Ti Σ7(21-30) grain boundary with Ni and Re solutes; PBE; γGB -0.339 J m⁻²; W_sep 3.53 J m⁻²; average segregation energy -1.09 eV per solute
Al Σ11(113) with Au and Co; PBE; γGB 0.007 J m⁻²; W_sep 1.62 J m⁻²; grain boundary excess length 0.767 Å
Ti Σ7(21-30) with two B; DFT-PBE; γGB -0.157 J m⁻²; W_sep 3.46 J m⁻²; average segregation energy -0.892 eV per solute
W Σ5(210) boundary decorated with two B atoms; PBE; γGB -2.60 J m⁻²; W_sep 5.28 J m⁻²; grain boundary excess length 0.734 Å